Simulation summary

- electron-induced dipolar dissociation of gaseous SnH(CF3) into SnH⁺ and CF3⁻: B2GP-PLYP-D3(BJ)//ωB97X-D3(BJ) (remark: not checked against measurements) thermochemical threshold energy at 0 K 7.93 eV
- electron-induced loss of a singly charged oxygen cation from gas-phase MoO2F leaving neutral MoOF and 2 free electrons: B2GP-PLYP-D3(BJ)//ωB97X-D3(BJ) (remark: not checked against measurements) thermochemical threshold energy at 0 K 20.12 eV
- Cl⁻ formation from gaseous SrCl2 by electron-induced ion-pair dissociation, leaving SrCl⁺: B2GP-PLYP-D3(BJ)//ωB97X-D3(BJ) (remark: not checked against measurements) thermochemical threshold energy at 0 K 6.87 eV
- the gas-phase dissociative electron attachment e⁻ + Rh(OAc) → Rh + OAc⁻: ωB97M-V//ωB97X-D3(BJ) (remark: not checked against measurements; a ground state's spin is unsure; an atom's spin-orbit lowering may be too small) thermochemical threshold energy at 0 K 0.62 eV
- Br⁻ formation from gaseous ScCl2Br by electron-induced ion-pair dissociation, leaving ScCl2⁺: B2GP-PLYP-D3(BJ)//ωB97X-D3(BJ) (remark: not checked against measurements) thermochemical threshold energy at 0 K 8.45 eV
- gas-phase dissociative ionization e⁻ + SiF3(NMe2) → SiF2(NMe2)⁺ + F + 2 e⁻: r2SCAN-D4//ωB97X-D3(BJ) (remark: not checked against measurements) thermochemical threshold energy at 0 K 14.01 eV
- Br⁻ formation from gaseous SiBr3I by electron-induced ion-pair dissociation, leaving SiBr2I⁺: PBE0-D3(BJ)//ωB97X-D3(BJ) (remark: not checked against measurements) thermochemical threshold energy at 0 K 7.89 eV
- the gas-phase dissociative ionization e⁻ + Ru(dmbd)(CO) → Ru(dmbd)⁺ + CO + 2 e⁻, dmbd: 2,3-dimethylbutadiene: r2SCAN-D4//ωB97X-D3(BJ) (remark: not checked against measurements) thermochemical threshold energy at 0 K 8.63 eV